Q: What does r²SCAN give for MoTiN2 [Cc, monoclinic] (ε_biax = -0.75% in the (100) plane)?
A: The calculated band gap Eg is 0.00 eV.

Task: estimate the PBEsol+D3 result for Sn2CdMgO6 [R3, rhombohedral] (ε_biax = +0.5% in the (0001) plane).
Answer: calculated band gap Eg 1.58 eV

Q: What does r2SCAN+rVV10 give for LaYAl2O6 [P4/mmm]?
A: The calculated band gap Eg is 3.61 eV.

Q: What does HSE03 give for BiSb3Se3Te3 [R3m, rhombohedral]?
A: The calculated band gap Eg is 0.20 eV.

Q: What does r²SCAN give for orthorhombic SnTi3?
A: The calculated band gap Eg is 0.00 eV.

Task: estimate the PBEsol result for TlSr [Pm-3m, cubic] (+2.4% biaxial strain parallel to (001), zero out-of-plane strain).
Answer: calculated band gap Eg 0.00 eV

Q: What does PBE give for bismuth antimonide [R3m, rhombohedral]?
A: The calculated band gap Eg is 0.00 eV.

Task: estimate the HSE06@PBE result for ZnMg5O6 [P31m, trigonal].
Answer: calculated band gap Eg 4.72 eV

Task: estimate the GW (G₀W₀@LDA) result for Cs2ClBr [P4/mmm, tetragonal] (ε_biax = +2.4% in the (001) plane).
Answer: calculated band gap Eg 6.92 eV

Q: What does HSE06@PBE give for ZnMgO2 [P3m1, trigonal] (+1.6% [0001] uniaxial strain, lateral dimensions fixed)?
A: The calculated band gap Eg is 3.39 eV.
When Mg0.5Zn0.5O (alloy) is measured, the band gap is 4.5 eV (film).

Q: What does PBEsol give for Ni2FeO4 [Fd-3m, cubic] (ε_biax = +1.6% in the (001) plane) (remark: doubtful)?
A: The calculated band gap Eg is 0.00 eV.

Task: estimate the HSE06@PBE result for strontium yttrium ruthenate [R-3, rhombohedral].
Answer: calculated band gap Eg 2.18 eV